{"formula": "an O vacancy near the interface of Al2SiO5 on GaN(0001)", "case": "1.1 Å into the amorphous Al2SiO5 from interface 2, the N face, (000-1), of GaN against Al2SiO5", "xc": "HISS", "remark": "one site in one model; a lower structure may be missing; the same calculation in HSE06 missed its lab check", "(+2/0) charge transition level above the VBM of GaN [eV]": 2.85}